Simulation summary

compound, case, functional, remark, result
NH2NH adsorbed on Mo(110) precovered with 6.2 Br per nm², 1.12 nm² cell, optB88-vdW//rev-vdW-DF2, the same calculation in rev-vdW-DF2 missed its lab check on clean surfaces, "formation energy (reference species: NH₃(g), H₂(g)) -0.06 eV; ΔΔE_ads vs. clean surface (positive = weaker binding) 0.34 eV"
CH₂C(O)CHC(CH₂)O adsorbed on Ru(0001) already carrying 3.9 CO adsorbates per square nanometre, slab cell with a surface area of 1.02 nm², optB88-vdW//rev-vdW-DF2, the same calculation in rev-vdW-DF2 missed its lab check on clean surfaces, formation energy w.r.t. CH₄(g) + H₂O(g) + H₂(g) 3.86 eV; ΔΔE_ads vs. clean surface (positive = weaker binding) 0.24 eV
Al(CH3) adsorbed on Al-terminated Al3Ti(110), -, rev-vdW-DF2, this method missed its lab check, "formation energy, ΔE_form, using solid Al, CH₄ gas and H₂ gas as references 0.01 eV"
"adsorbed Al(CH₃) on NiAl(110) (mixed Al/Ni termination, Cl precoverage 7.5 nm⁻²)", slab cell with a surface area of 0.94 nm², RPBE//rev-vdW-DF2, the same calculation in rev-vdW-DF2 missed its lab check on clean surfaces, "formation energy, ΔE_form, using solid Al, CH₄ gas and H₂ gas as references -0.57 eV; ΔΔE_ads vs. clean surface (positive = weaker binding) -0.53 eV"